First-principles data

Rb₂LiAsO₄ (Cmc2₁) | r²SCAN | total magnetic moment per atom 0.00 Bohr magnetons per atom
isolated Sb atom in bulk Cu subjected to −0.8 GPa at 380 °C | GGA-PBEsol (remark: positive pressure is hydrostatic tension) | migration barrier for solute–vacancy exchange 0.457 eV | solute relaxation volume 10.9 Å3 | jump-rate prefactor 3.22 THz
Hf2PS2 (R-3m) | r²SCAN | formation energy -1.62 eV/atom
L21 LaCu₂In, (111) slab | GGA-PBE | surface energy σ 0.99 J m⁻²
spinel Sn₂GeN₄, (110) slab | r²SCAN+rVV10 (remark: may be polar) | surface energy σ 2.16 J m⁻²
ThUSb2 (P4/mmm) | r²SCAN | ρ 9.16 g/cm^3 | energy above the convex hull of competing phases -3 meV per atom | cohesive energy Ec 5.04 eV/atom | electronic DOS g(EF) 0.58 per eV per atom
HfO2: the (−111) surface of monoclinic HfO2 with 1 Cl, 1 O and 3 H added, structure e997e5 | r²SCAN | total energy change from the initial state -0.07 eV
GdSI (Pmmn) | r²SCAN+D4 | formation energy -2.05 eV/atom
Si: the Si(001) surface with 1 Cl and 2 Ge added, structure 6a16a7 | PBEsol | total energy change from the initial state -1.09 eV
CaHF (P42/mmc) | HSE | calculated direct band gap 5.37 eV
AlIn₃As₄ strained by +0.5% and capped with In₄PAs₃, cation layer first | GGA-PBEsol | magnitude of the lattice strain in the barrier layer 0.345 %
YI₃ (yttrium iodide) (R3̄) | r²SCAN+D4 | formation energy -1.64 eV/atom; vs measured: formation enthalpy = -137 kcal/mol, or -1.49 eV/atom (298 K)
CaCuSi (P6₃/mmc), (101̄2) slab | r²SCAN | surface energy σ 0.98 J m⁻²
La₃Co₄Ge₂Si₂ (Immm) | r²SCAN | volume per atom 18.9 Å³ per atom
SrHg₂F₆ (Immm), (010) slab | r²SCAN | semilocal IP 7.60 eV | semi-local DFT electron affinity (EA) 5.08 eV
Sr₃Sn₄Se₇ (C2) | r²SCAN | total magnetic moment per atom 0.00 Bohr magnetons per atom
GaIn3Sb4 at −0.3% strain | golden rule on k·p from HSE with spin-orbit coupling, exact exchange interpolated by composition | radiative recombination coefficient B 0.465 10⁻¹⁰ cm³/s
TiTeSe₄ (C2/m) | optB86b-vdW | volume per atom 25.7 Å³ per atom
Tl₃AlTeI₄ (P1) | r²SCAN+rVV10 | formation energy -0.63 eV/atom
Zn-doped GaAs (10^17 cm⁻³) grown at 800 °C with an anion share of 0 | HSE (33% exact exchange) defect energies with PBEsol corrections in mass action | log₁₀ of the free-hole density nh in cm⁻³ 16.98
L12 TiPd₃, (111) slab | r²SCAN+rVV10 | work function 5.06 eV
CsCuSnBr₆ (P1) | r²SCAN+rVV10 | ρ 4.63 g/cm^3 | energy above the convex hull of competing phases 54 meV per atom | cohesive energy Ec 2.88 eV/atom
ordered LiBr₀.₂₅Cl₀.₇₅ (Pm3̄m) | r²SCAN | total magnetic moment per atom 0.00 Bohr magnetons per atom
ZrPd₂ (I4/mmm) | r²SCAN | ρ 9.80 g/cm^3 | energy above the convex hull of competing phases 12 meV per atom | cohesive energy Ec 5.42 eV/atom | electronic DOS g(EF) 0.58 per eV per atom
NaFe2O4 (P-1) | r²SCAN+U | total magnetic moment per atom 0.00 Bohr magnetons per atom
chalcopyrite ZnSiSb₂ | HSE | calculated direct band gap 1.30 eV
ceria (CeO2) (Fm-3m) | derived from HSE06, and from the study of self-trapping (r²SCAN, with the carrier's self-interaction removed) | calculated band gap minus the self-trapped hole level depth 2.76 eV
NaAu₂ (Fd3̄m) | GGA-PBEsol | formation energy -0.32 eV/atom
NbSiS (Immm), (011) slab | GGA-PBE | work function 4.94 eV
Ag₃Te₂S (Cmcm) | r²SCAN+rVV10 | formation energy -0.02 eV/atom
Ca(OH)₂ (slaked lime) (Pnma) | r²SCAN+rVV10 | calculated E_gap 5.16 eV
Ti₃Al₂N₂ (R3̄m) | r²SCAN+rVV10 | volume per atom 12.6 Å³ per atom